First-principles data

Within optB88-vdW//rev-vdW-DF2, Ru(dmpd)2 adsorbed on Ru(0001) precovered with 7.5 NH per nm² (1.59 nm² cell, dmpd: 2,4-dimethylpentadienyl) (remark: the same calculation in rev-vdW-DF2 missed its lab check on clean surfaces; the layer has a lower arrangement that the search missed; it binds differently on the clean surface) is found to have a change in adsorption energy from the clean surface (positive if weaker) of 0.95 eV.
Within LDA on r²SCAN+rVV10 geometries, a free-standing α-PbO2-type (Pbcn) TiO2(110) slab with 4 cation layers (indexing cell 4.5 Å × 5.5 Å × 4.9 Å, H2O uptake of 3 per 35 Å² per side) (remark: not checked against measurements; these methods wrongly put other TiO2 phases below rutile) is found to have an energy relative to the bulk rutile (P42/mnm) phase and free H2O at 0 K of -229.9 meV per cation and an energy of the crystal that it was cut from relative to the bulk rutile (P42/mnm) phase of -28.2 meV per cation.
Within r²SCAN-D4/SMD//B3LYP-D4, the oxidative attack of H2SO5 in water on the Si–Si bond of Si(OH)2-Si at a (100)-type edge of the hydrogen-terminated Si10 cage model of silicon (3 more explicit waters, c(etchant) = 1 mol/L, etchant preassembled, oxidation in multiple steps) (remark: this method missed its lab check; the change with temperature is unreliable) is found to have a log10 of the Eyring rate per bond in s⁻¹ (80 °C, 1 mol/L of preassociated etchant) of 1.9 and a log10 of the Eyring rate per bond in s⁻¹ (130 °C, 1 mol/L of preassociated etchant) of 2.0.
Within r²SCAN ΔSCF on r²SCAN+rVV10 geometries, a Si atom (bonded to 3 H and N, and to Ti of the surface) of intact adsorbed SiH3(NiPr2) on bare C54-phase TiSi2(001) (areal coverage of 0.64 per square nanometer) (remark: not checked against measurements; the thin slab distorts; the surface is metastable, as it has a lower form; a bond of the surface opens) is found to have a core-level Si 2p3/2 binding-energy shift (relative to Si bonded to 3 H and N in gaseous SiH3(NiPr2), after adding the adsorbate-free surface's work function) of -2.38 eV, an initial-state part of the Si 2p3/2 shift (relative to Si bonded to 3 H and N in gaseous SiH3(NiPr2), after adding the adsorbate-free surface's work function) of 0.59 eV and a final-state (screening) part of the Si 2p3/2 shift (relative to Si bonded to 3 H and N in gaseous SiH3(NiPr2), after adding the adsorbate-free surface's work function) of -2.97 eV.
Within rev-vdW-DF2, an ordered monolayer of the sulfonic acid C6H6O3S (R-SO3H → RSO3* + ½ H2, R = phenyl) on bare RuAl(110) (3.19 molecules per nm², 2 per cell) (remark: this kind of calculation missed its lab check; r2SCAN+rVV10's magnetism here may be an artefact; such changes were mostly too negative; a ring has leant over, and binds through its carbons) is found to have a change in work function on coating of -1.40 eV.
Within harmonic transition-state theory on rev-vdW-DF2, dissociation of adsorbed Mo(CO)6 into adsorbed Mo(CO)5 and CO on the Si-terminated (112) surface of tetragonal MoSi2 carrying 19.4 Mo atoms per nm² (1.65 nm² surface supercell) (remark: this method missed its lab check on clean surfaces' barriers; only an estimate, as no saddle converged; may be too fast, as any rise to the separated fragments isn't counted) is found to have a log10 of the reaction probability per collision from the gas (300 °C) of 0.0.
Within r²SCAN on HSE06 geometries, S on O's site next to Zr on Si's site in α-quartz SiO2 (space group P3221) (charge +3, spin 1/2, about C1 symmetry, nucleus: Zr with 6 O at 1.88 to 2.63 Å, part of the defect, 3.82 Å from the atom with the most spin) (remark: the isotropic part lacks core polarization; in a test radical the isotropic part was over 25% off the all-electron value) is found to have an axial ⁹¹Zr hyperfine coupling b (A∥ = a + 2b) of -0.29 MHz.
the fourth transition state in the aqueous cleavage of the Si-O bond of Si(C(CH3)3)(OH)2-OSiH3 (a cluster model of a low-k film or a silane's monolayer) by H3PO4 (3 further explicit waters, etchant at 1 mol/L, associative path; at this point: Si-O breaks) was studied in B3LYP-D4/C-PCM, where its Si-O distance (bond to the leaving group) equals 2.238 Å and its magnitude of the imaginary frequency equals 80 cm-1.
the gas-phase silylation YCl3 + SiHCl3 → Y(SiCl3)Cl2 + HCl was studied in collision-limit rate theory on CCSD(T)//ωB97X-D3(BJ) (remark: not checked against measurements; no saddle was found, and the real rate may be far lower; a species has a lower isomer; an atom bridges the metal and another atom in the product), where its log10 of an upper bound on the rate constant in cm³ molecule⁻¹ s⁻¹ (100 °C, high-pressure limit) equals -30.6, its log10 of an upper bound on the rate constant in cm³ molecule⁻¹ s⁻¹ (200 °C, high-pressure limit) equals -26.3, its log10 of an upper bound on the rate constant in cm³ molecule⁻¹ s⁻¹ (300 °C, high-pressure limit) equals -23.4 and its log10 of an upper bound on the rate constant in cm³ molecule⁻¹ s⁻¹ (400 °C, high-pressure limit) equals -21.4.
Within r²SCAN+rVV10, PH3/a-HfO2, clean amorphous surface (intact molecule, surface coverage 0.84 nm^-2) (remark: one small patch, and a learned potential made the glass) is found to have a net Bader charge on the adsorbate of 0.11 e and a vacuum level shift on adsorption of -0.58 eV.
cyclo[CCCHCH(O)CHCH]_ad + O_ad → cyclo[CCCHCCH(O)CH]_ad + OH_ad on the (100) surface of Ir was studied in optB88-vdW//rev-vdW-DF2 (remark: the same calculation in rev-vdW-DF2 missed its lab check), where its activation barrier from the separately adsorbed reactants equals 1.53 eV.
A Pt dopant on an Al site (Pt_Al) in α-aluminum oxide (defect charge -3, with off-site relaxation of Pt, no phonon scattering by electrons or holes, mean over crystal directions) was studied in PBEsol (partly with r²SCAN force constants) + T-matrix and Boltzmann transport (remark: the same calculation in r2SCAN missed its lab check on dopants that give free carriers; the defect's scattering is probably a little low; may not be converged in the phonon mesh; rough, as it's largely extrapolated to long waves), where its lattice thermal conductivity at 300 K (1e21 defects/cm³) equals 6.45 W/(m K).